[PBEsol on r2SCAN+rVV10 geometries] (La, Sc) co-doped Ruddlesden-Popper Sr5Ti4O13 (2 La on Sr sites and 2 Sc on Ti sites per 2 formula units), lowest-energy ordering found, relaxed to zero stress, SG P-1, in-plane axes of the ideal Ruddlesden-Popper cell labeled a ≤ b (remark: not checked against measurements): average a-axis dynamical effective charge of oxygen = -2.96 e, mean Born charge of oxygen in the b direction = -2.96 e, mean Born effective charge Z*cc of O = -2.87 e
[PBEsol on r2SCAN+rVV10 geometries] perovskite BaTiO3:Sr,Zr (4 Sr_Ba + 4 Zr_Ti per 8 f.u.), SQS, no configurational averaging, zero stress, space group: P1, pseudocubic axes: a ≤ b ≤ c (remark: not checked against measurements): average a-axis dynamical effective charge of oxygen = -2.95 e, mean Born charge of oxygen in the b direction = -2.93 e, mean Born effective charge Z*cc of O = -2.90 e